Calculated properties

compound	symmetry	functional	result
tetragonal TiMoCo4Ag2	No. 115	MACE-MPA-0 (machine-learned potential)	elastic constant C44 74.62 GPa; ν_H 0.345
CsNaTlBi	R3m	PET-OMat-S (machine-learned potential)	elastic constant C44 5.18 GPa; ν_H 0.279; longitudinal wave speed c_L in a polycrystal 1.826 km/s; polycrystalline shear wave velocity 1.012 km/s; Debye characteristic temperature from elastic data 94.99 K